r²SCAN+rVV10 predicts that MgSn$_{2}$S$_{4}$ [Fd$\bar{3}$m, #227] has a minimum plasma energy over polarizations of 3.30 eV, a ratio of the second-largest to the largest principal plasma energy of 1, a solar-weighted absorptance of a planar surface of 67 %, a T$_{vis}$ (daylight, 200 nm thick film) of 31 %, a −ε′/ε″ (555 nm) of 0.00 and a R(555 nm) of 24 %.

DFT (PBEsol) predicts that TbAu3In2 [P6_3/mmc] (wavelength: 633, thickness: 10) has a minimum plasma energy over polarizations of 2.56 eV, a ratio of the second-largest to the largest principal plasma energy of 1, a R(633 nm) of 69 %, a −ε′/ε″ (633 nm) of 0.49, a perceptual lightness L* of 87 and an a* of -1.

r2SCAN meta-GGA predicts that Mg2NiGa [F-43m] has a minimum plasma energy over polarizations of 6.30 eV, a ratio of the second-largest to the largest principal plasma energy of 1, a solar-weighted absorptance of a planar surface of 39 %, a T$_{vis}$ (daylight, 10 nm thick film) of 13 %, a −ε′/ε″ (633 nm) of 0.00 and a R(633 nm) of 57 %.

r²SCAN+rVV10 gives Al$_{3}$Se$_{4}$ [P$\bar{3}$m1, #164] a minimum plasma energy over polarizations of 0.22 eV, a ratio of the second-largest to the largest principal plasma energy of 1, a solar-weighted absorptance of a planar surface of 63 %, a T$_{vis}$ (daylight, 10 nm thick film) of 89 %, a −ε′/ε″ (633 nm) of 0.00 and a R(633 nm) of 8 %.

r2SCAN meta-GGA predicts that ScTiN$_{2}$ [R$\bar{3}$m, #166] (wavelength: 633, thickness: 10) has a minimum plasma energy over polarizations of 5.61 eV, a ratio of the second-largest to the largest principal plasma energy of 1, an optical transmission window width above the lowest-energy plasmon of 0.00 eV, a R(633 nm) of 25 %, a −ε′/ε″ (633 nm) of 0.09 and a perceptual lightness L* of 51.

r2SCAN meta-GGA gives Li$_{3}$MgHf$_{8}$Zr$_{4}$N$_{16}$ [C2/m, #12] a minimum plasma energy over polarizations of 5.26 eV, a ratio of the second-largest to the largest principal plasma energy of 1, a solar-weighted absorptance of a planar surface of 43 %, a T$_{vis}$ (daylight, 10 nm thick film) of 88 %, a −ε′/ε″ (633 nm) of 0.00 and a R(633 nm) of 13 %.

r2SCAN meta-GGA gives Ti$_{3}$TaO$_{8}$ [P$\bar{4}$m2, #115] a minimum plasma energy over polarizations of 0.08 eV, a ratio of the second-largest to the largest principal plasma energy of 1, a solar-weighted absorptance of a planar surface of 79 %, a T$_{vis}$ (daylight, 10 nm thick film) of 93 %, a −ε′/ε″ (633 nm) of 0.00 and a R(633 nm) of 10 %.

r2SCAN meta-GGA predicts that Ca$_{3}$Y$_{2}$C$_{10}$ [Immm, #71] has a minimum plasma energy over polarizations of 3.01 eV, a ratio of the second-largest to the largest principal plasma energy of 0.75, a solar-weighted absorptance of a planar surface of 44 %, a T$_{vis}$ (daylight, 10 nm thick film) of 95 %, a −ε′/ε″ (633 nm) of 1.28 and a R(633 nm) of 53 %.

r2SCAN meta-GGA predicts that V$_{2}$GeC [P6$_{3}$/mmc, #194] (wavelength: 1000, thickness: 10) has a minimum plasma energy over polarizations of 4.06 eV, a ratio of the second-largest to the largest principal plasma energy of 1, a R(1000 nm) of 69 %, a −ε′/ε″ (1000 nm) of 0.30, a perceptual lightness L* of 76 and an a* of 5.

r2SCAN meta-GGA predicts that Ca2Y2TeSe3 [I4/mmm] has a minimum plasma energy over polarizations of 4.16 eV, a ratio of the second-largest to the largest principal plasma energy of 1, a solar-weighted absorptance of a planar surface of 56 %, a T$_{vis}$ (daylight, 10 nm thick film) of 90 %, a −ε′/ε″ (633 nm) of 0.00 and a R(633 nm) of 16 %.

r2SCAN meta-GGA gives anti-ThCr2Si2-type La$_{2}$BiO$_{2}$ a minimum plasma energy over polarizations of 0.16 eV, a ratio of the second-largest to the largest principal plasma energy of 1, a solar-weighted absorptance of a planar surface of 52 %, a T$_{vis}$ (daylight, 10 nm thick film) of 92 %, a −ε′/ε″ (633 nm) of 0.00 and a R(633 nm) of 41 %.

r2SCAN meta-GGA predicts that NaSr$_{3}$Si$_{4}$ [Pmm2, #25] has a minimum plasma energy over polarizations of 0.41 eV, a ratio of the second-largest to the largest principal plasma energy of 0.93, a solar-weighted absorptance of a planar surface of 65 %, a T$_{vis}$ (daylight, 10 nm thick film) of 35 %, a −ε′/ε″ (300 nm) of 0.00 and a R(300 nm) of 43 %.